Computed values

r2SCAN with HSE06 band edges run on GaAl3P4 in P-43m, interstitial Mo, an ordered alloy (remark: a lower state may be missing; such peaks were too low in GaN) finished: E_em (radiative h⁺ capture, initial charge 0) = 0.98 eV
r2SCAN with HSE06 band edges run on ZnMgO2 in Pmc2_1, Ir_Mg, atomically ordered alloy (remark: such peaks were too low in GaN) finished: free-to-bound emission peak (radiative electron capture, initial q = +2) = 1.17 eV